Simulation summary

optB88-vdW gives copper on the palladium site (Cu_Pd) in YPt5Pd2 (space group No. 55) (substitution level 1/8) (remark: doubtful: it includes the strain energy of another functional's geometry) a ΔE_sub of 0.03 eV.
HSE gives cadmium on the tellurium site (Cd_Te) (site 3 of 3) in alpha-As2Te3 (substitution level 1/18) (remark: doubtful: it includes the strain energy of another functional's geometry) a ΔE_sub of 0.58 eV.
GGA-PBEsol gives zirconium on the yttrium site (Zr_Y) (site 1 of 2) in Y3C (space group No. 71) (substitution level 1/27) a ΔE_sub of -0.15 eV.
DFT-LDA gives iodine on the selenium site (I_Se) in Cd4SSe2Te (space group No. 121) (substitution level 1/8) (remark: doubtful: it includes the strain energy of another functional's geometry) a ΔE_sub of 0.57 eV.
GGA-PBEsol gives phosphorus on the titanium site (P_Ti) in anatase TiO2 (space group No. 141) (substitution level 1/10) a ΔE_sub of 4.45 eV.
GGA-PBEsol gives selenium on the germanium site (Se_Ge) in LiNbO3-type ZnGeO3 (substitution level 1/8) a ΔE_sub of 3.97 eV.
r2SCAN+D3(BJ)-ATM gives silicon on the phosphorus site (Si_P) (site 3 of 3) in In2NP (space group No. 8) (substitution level 1/9) a ΔE_sub of 2.03 eV.
r²SCAN gives bromine on the sulfur site (Br_S) (site 1 of 3) in Cu2ZnSnS4 (space group No. 31) (substitution level 1/16) a ΔE_sub of 0.78 eV.